r2SCAN+rVV10 gives SiMe3Cl adsorbed on GaN(10-10), with one NH2 on each top Ga and one H on each top N (coverage 1.01 per nm², intact) a d_min(Cl_ads···H_surf), nonbonded of 2.82 Å.